Calculated properties

Crystal  System  Functional  Remark  Result
a-GaZnO (Ga:Zn = 5:1)  Ga atom (bonded to 5 O at 1.88 to 2.06 Å), quenched sample no. 3, free of defects  DFT-r2SCAN  such values missed their lab check; a learned potential made the glass  ⁷¹Ga quadrupole coupling constant (C_Q) 20.4 MHz; quadrupole asymmetry parameter η 0.23
amorphous In-Ga-Zn oxide (In:Ga:Zn = 1:4:1)  Ga atom (bonded to 4 O at 1.82 to 1.90 Å) (the lower in coupling of 2 such), defect-free, quenched sample 7  HSE06 on r²SCAN geometries  such values missed their lab check; a learned potential made the glass  ⁷¹Ga quadrupole coupling constant (C_Q) -12.0 MHz
a-InGaO (In:Ga = 1:5)  Ga atom (bonded to 3 O and 1 H; to 4 O without the defect; 1.75 Å from the defect) at an O vacancy holding one H (charge +1; as H on metal; the missing O was bonded to 3 Ga; nearest metals Ga at 1.9 Å, Ga at 2.2 Å, Ga at 2.5 Å, Ga at 3.4 Å and Ga at 3.4 Å)  LAK on r²SCAN geometries  such values missed their lab check; a learned potential made the glass; includes a lasting rearrangement of the glass  ⁷¹Ga quadrupole coupling constant (C_Q) 24.1 MHz